Calculated properties

Q: What does PET-OMAD-S (machine-learned potential) give for Pd4CuAgSn8 in C2/m?
A: The formation energy per atom is -0.35 eV/atom.